First-principles data

Calculations on GaGeN₄P (space group R3, No. 146) with first-order quasi-harmonic phonons in HSE06 (with r2SCAN's k-mesh correction) yield a highest thermal expansion in any direction at 300 K by HSE06 of 2.1 10⁻⁶/K and a size of the thermal expansion along the axis that changes most at 300 K by HSE06 of 2.1 10⁻⁶/K.
Calculations on behierite (tantalum borate) with first-order quasi-harmonic phonons in HSE06 (with r2SCAN's k-mesh correction) yield a highest thermal expansion in any direction at 300 K by HSE06 of 3.2 10⁻⁶/K.
Calculations on B₆Mg₄O₁₂Te (space group I4̄3m, No. 217) with first-order quasi-harmonic phonons in HSE06 (with r2SCAN's k-mesh correction) yield a highest thermal expansion in any direction at 300 K by HSE06 of 2.6 10⁻⁶/K and a size of the thermal expansion along the axis that changes most at 300 K by HSE06 of 2.6 10⁻⁶/K.
Calculations on Mg₄N₁₂P₆Te (space group I4̄3m, No. 217) with first-order quasi-harmonic phonons in HSE06 (with r2SCAN's k-mesh correction) yield a highest thermal expansion in any direction at 300 K by HSE06 of 2.4 10⁻⁶/K and a size of the thermal expansion along the axis that changes most at 300 K by HSE06 of 2.4 10⁻⁶/K.